Within CCSD(T)//ωB97X-D3(BJ), the gas-phase dissociative electron attachment e⁻ + AsOBr → AsO⁻ + Br (remark: not checked against measurements) is found to have a reaction threshold energy from thermochemistry at 0 K of 1.54 eV.

The H(i)-V(O) associate in α-alumina [R-3c] (charge -3, C1 symmetry, local vibrational mode: the 3rd highest of 3, a bend or wag of H across its bonds to Al and Al) was studied in HSE06 at r²SCAN's lattice, where its ν_harm equals 993 cm-1.